When the (101) surface of Rb2NiBr4Cl2 (I4/mmm) (11.6 Å film) is calculated with PBEsol+DMFT, the largest lasting moment of a d shell in the paramagnet is 0.026 μB and the largest instantaneous moment of a d shell is 1.136 μB.

We ran PBEsol+DMFT on a (100)-oriented tetragonal Mn-Ag-Zn compound MnAgZn surface (P4/nmm) (6.9 Å thin film) and found that its largest lasting moment of a d shell in the paramagnet is 3.323 μB and its largest instantaneous moment of a d shell is 3.507 μB.

We ran PBEsol+DMFT on substitutional Bi on the Sb site in A15 V3Sb (1 of 8 replaced) and found that its largest lasting moment of a d shell in the paramagnet is 0.163 μB and its largest instantaneous moment of a d shell is 1.917 μB.

When a (110)-oriented cubic V-Mn-Ru-Zn compound VMnRuZn surface (F-43m) (8.3 Å thin film) is calculated with PBEsol+DMFT, the largest lasting moment of a d shell in the paramagnet is 3.568 μB and the largest instantaneous moment of a d shell is 3.701 μB.